According to mBEEF, TiMoAlN (#186) has a density of states within about 0.4 eV of the Fermi energy of 0.576 states/eV per atom. According to r2SCAN, a neutral Ta-on-Co antisite (next to 2 Co, 2 Ir, 6 Ru and 2 Ta) in TaRu3IrCo3 (P-4m2) (32-atom cell) has a density of states within about 0.4 eV of the Fermi energy of 1.081 states/eV per atom. At the r2SCAN level, a neutral Au-on-Al antisite in Pd4Au3Al (I4/mmm) (32-atom cell) shows a density of states within about 0.4 eV of the Fermi energy of 0.449 states/eV per atom. At the HSE06 level, the point defect In$_\text{Mo}$ in gamma-MoC (1-in-18 replacement) shows a density of states within about 0.4 eV of the Fermi energy of 0.194 states/eV per atom. According to r2SCAN, RuCo$_7$Ni$_4$ (#156) has a density of states within about 0.4 eV of the Fermi energy of 0.875 states/eV per atom, a spin polarisation in the vicinity of the Fermi level of -55.17 % and a largest on-site spin moment of 2.061 Bohr magnetons. According to PBEsol+SOC, a neutral Nb-on-Ti antisite in TiNbSi2As2 (P4mm) (24-atom cell) has a density of states within about 0.4 eV of the Fermi energy of 0.280 states/eV per atom. According to revTPSS, the point defect Al$_\text{Ta}$ (q = 0) in Mg$_2$TaAlB$_8$ (#191) (periodic cell with 48 atoms) has a density of states within about 0.4 eV of the Fermi energy of 0.130 states/eV per atom. At the HSE12 level, HfAgZn14 (Amm2) shows a density of states within about 0.4 eV of the Fermi energy of 0.231 states/eV per atom. According to GAM, the point defect V$_\text{Ca}$ (q = 0) in Ca$_2$MgZn$_4$Ge$_3$ (#115) (periodic cell with 30 atoms) has a density of states within about 0.4 eV of the Fermi energy of 0.274 states/eV per atom. According to PBEsol, the point defect Sc$_\text{Pd}$ (q = 0) in ScPdNiGa (#216) (periodic cell with 32 atoms) has a density of states within about 0.4 eV of the Fermi energy of 0.621 states/eV per atom. At the PBEsol level, the point defect Ge$_\text{Bi}$ in Zr$_6$RhBi$_2$ (#189) (1-in-6 replacement) shows a density of states within about 0.4 eV of the Fermi energy of 0.880 states/eV per atom. According to SCAN, rock-salt ZrN has a density of states within about 0.4 eV of the Fermi energy of 0.313 states/eV per atom.